Simulation summary

* ScTi2Ir9 [P4/mmm]: HSE06 bulk modulus K 310 GPa
* Mg2Pd3Zn4 [C2/m], (010) surface, 7.8 Å film: r2SCAN surface energy 1.30 J/m2